DFT-PBEsol predicts that MgZn2O3 in Cmc21 (-1.5% equibiaxial strain in (001)) has an a-axis lattice constant of 3.213 Å, a unit-cell parameter b of 16.58 Å, a c-axis length of 5.263 Å, a volumetric mass density of 4.810 g/cm³, a mean nearest-neighbor separation of 1.959 Å and a minimum first-shell distance around Zn of 1.964 Å.

PBE0 gives Tl3BiF6 in Fm-3m (at a pressure of 0.5 GPa) a calculated direct band gap of 4.331 eV.